HSE06+D3(BJ) run on O dangling bond (backed by one Si) with added H near the interface of amorphous SiO2 on monolayer MoS2, within non-crystalline SiO2, 0.7 Å from interface no. 2 (remark: one site in one model; includes a wider rearrangement of the stack; a lower structure may be missing; this method missed its lab check) finished: ΔE_b (positive if bound) vs. a free H atom, E_F = (E_VBM + E_CBM)/2 of monolayer MoS2 = 4.78 eV, E_b (>0 bound, free H atom reference) with E_F at the CBM of ML MoS2 = 3.72 eV
DD-PBE0 on HSE06 geometries run on hexagonal gallium mononitride, complex of a Ca dopant on a Ga site and a Li interstitial, +1 charge state, S = 1/2, symmetry close to Cs finished: total spin population on the Ca atoms = 0.04 electrons, total spin population on the Ga atoms = -0.02 electrons, total spin population on the Li atoms = 0.00 electrons, total spin population on the N atoms = 0.97 electrons
r²SCAN-D4//ωB97X-D3(BJ) run on gaseous La(OAc)3, name: tris(acetato)lanthanum (remark: not checked against measurements; the ion is at best metastable) finished: electron affinity (adiabatic) = -0.03 eV, vertical detachment energy of the anion = 0.64 eV
ωB97M-V/SMD//B3LYP-D4 with no outer waters run on aqueous [TiO(C3H3O4)(H2O)3]⁺, distorted octahedral, singlet, ligand bound by 2 carboxyl O, protonated at carboxyl O; ligand, in any protonation state: malonate finished: orbital energy of the HOMO = -10.698 eV, LUMO eigenvalue (state may have diffuse character) = 0.059 eV, implicit-solvent free energy of solvation = -427.6 kJ/mol, dipole moment in the center-of-mass frame = 19.37 D
DFT-r2SCAN run on amorphous multicomponent oxide with In, Ga and Zn cations in a mole ratio of 2:1:3, O atom (bonded to 1 In and 2 Zn; 3.57 Å from the defect) at an O vacancy holding one H (charge -1; as H on metal; the missing O was bonded to 2 In and 2 Zn; nearest metals Zn at 1.5 Å, In at 1.7 Å, Zn at 2.1 Å, In at 2.5 Å and In at 3.5 Å) (remark: not checked against measurements; a learned potential made the glass; it may ionize in a larger cell; metals trap two of the electrons, and in HSE06 such forms are almost never as stable as charge +1; without the cell's charged background, about 0.2 eV higher per unit of positive charge; with the core hole its sign may differ) finished: O 1s binding energy shift in the initial-state approximation, relative to the O mean in the pristine film = -0.73 eV, initial-state O 1s core-level shift (CLS) from the same atom's binding energy in the pristine structure = -0.07 eV
DD-RSH-CAM run on dizinc stannate (Zn2SnO4) [P4122], La dopant on a Sn site (remark: the carriers may be the host's own; a charge may not be stable; this method missed its lab check) finished: max. stable charge state q = 1 e
rev-vdW-DF2//r²SCAN+rVV10 run on (10-10) surface of ruthenium carrying 6.5 Cl per nm² on the terrace, etch step *RuO2 + *Cl → RuO2Cl(g) (the Ru is an adatom, and takes Cl from the terrace), simulation cell with a 0.92 nm² cross-section parallel to the surface (remark: not checked against measurements; its electronic state is in doubt; r2SCAN+rVV10's magnetism here may be an artefact) finished: reaction energy excluding product desorption = 0.22 eV
DFT-r2SCAN run on carborundum (SiC) [F-43m], stretched along [100] with all other stress components relaxed to a constant 4 GPa hydrostatic pressure, stress and strain in excess of their hydrostatic values finished: transverse strain perpendicular to the loading direction and to [010] at 1% tensile strain = -0.3 %, transverse strain perpendicular to the loading direction and to [010] at 2.5% tensile strain = -0.6 %, transverse strain perpendicular to the loading direction and to [010] at 5% tensile strain = -1.1 %, transverse strain perpendicular to the loading direction and to [010] at 7.5% tensile strain = -1.5 %, transverse strain perpendicular to the loading direction and to [010] at 10% tensile strain = -1.9 %, transverse strain perpendicular to the loading direction and to [010] at 12.5% tensile strain = -2.2 %
DFT-r2SCAN run on wurtzite ZnO [P63mc], Al on Zn's site next to a vacancy of Zn, charge -1, C1 symmetry (remark: the defect has a further local mode, which wasn't calculated) finished: average distance between the defect Al atom and 3 neighboring O atoms = 1.775 angstrom, net μ_spin = 0 Bohr magnetons
r²SCAN+rVV10 run on β-Si3N4(0001) bearing 6.0 NH2 groups and 6.0 NH groups per nm², reaction N-H* + V(NMe2)4 → N-V(NMe2)3* + HNMe2 (first ligand exchange), cell cross-section 1.50 nm² parallel to the surface finished: ZPE(TS) − ZPE(adsorbed state) = -0.09 eV, ΔE_ZPE of the TS with respect to the separated reactants = -0.08 eV, ΔZPE_ads before reaction = 0.01 eV, ZPE correction to the reaction energy, separated reactants → separated products = -0.01 eV
r²SCAN+rVV10 on rev-vdW-DF2 geometries run on bare rutile GeO2(110), ordered monolayer of the amine C12H27N (R-NH2 → RNH2*, R = dodecyl), coverage 4.2 molecules nm⁻², 3 per surface cell (remark: this kind of calculation missed its lab check; sensitive to the slab's thickness; such changes were mostly too negative; not every molecule is bonded to the surface) finished: vacuum level shift ΔE_vac on coating, excluding band bending = -2.97 eV
binary-encounter-Bethe (BEB) theory on G0W0 levels//ωB97X-D3(BJ) run on gaseous SiHF2Br, name: bromodifluorosilane (remark: not checked against measurements) finished: 100 eV total electron ionisation (EI) cross-section = 8.64 Å², 200 eV total electron ionisation (EI) cross-section = 7.14 Å², 500 eV total electron ionisation (EI) cross-section = 4.36 Å², 1000 eV total electron ionisation (EI) cross-section = 2.68 Å²
r²SCAN+rVV10 run on CoCl2(10-14) with one added CoCl2 unit, reaction Co(NMe3)* + 2 Cl* → CoCl2(NMe3)(g) at the added Co atom (originally bonded to 4 Cl), simulation cell with a 1.49 nm² cross-section parallel to the surface (remark: not checked against measurements) finished: desorption energy (E_des) of the etch product = 2.13 eV
DFT-r2SCAN run on Cr at the bcc Mo Σ9 (114)[1-10] symmetric tilt GB, most stable site, solute coverage of 1 atom per 0.84 nm² finished: smallest Cr-Mo spacing around the Cr solute = 2.46 angstrom, atoms-in-molecules (AIM) charge of the Cr solute atom = 0.02 e, Hirshfeld magnetic moment of the Cr solute = 0.00 Bohr magnetons, chromium solute atomic volume from Voronoi analysis = 13.9 Å³
DFT-HSE06 run on quartz (silicon(IV) oxide) [P3221], complex of an Al dopant on a Si site and a Sn dopant on a Si site, charge +1, spin 1, about C1 symmetry, nucleus: Al with 4 O at 1.67 to 1.81 Å, part of the defect, 1.81 Å from the atom with the most spin (remark: HSE06, which gave the structure, may spread the hole too far; the isotropic part lacks core polarization) finished: ²⁷Al isotropic hyperfine coupling constant = -28.0 MHz, axial part b of the aluminum-27 hyperfine interaction (A∥ = A_iso + 2b) = -0.76 MHz
r²SCAN with HSE06 band edges run on diamond-cubic Ge [Fd-3m], Ti on Ge's site, in the growth that favours it most, with chemical potentials relative to the elements of -1.34 eV for Ti and 0 eV for Ge (remark: an unsure finite-size correction; not checked against measurements) finished: E_f(q = -1, E_F = E_VBM) = 3.30 eV